With ωB97M-V//PBE0-D3(BJ), we obtain for the gas-phase reaction VOI3 → VOI2 + I (remark: unsure, as CCSD(T) disagrees) a bond dissociation enthalpy at 298 K of 146.4 kJ/mol, a Gibbs energy of reaction at 298 K and 1 bar of 102 kJ/mol, a Gibbs energy of reaction at 500 K and 1 bar of 71 kJ/mol and a Gibbs energy of reaction at 700 K and 1 bar of 41 kJ/mol.